Compound, Space group, System, Theory, Density of states within about 0.4 eV of the Fermi energy [states/eV per atom]
NbN, Amm2, "Ta replacing Nb (Ta_Nb), under -1.2% of biaxial strain in the (10-10) plane, 6.25% Ta", WC, 0.131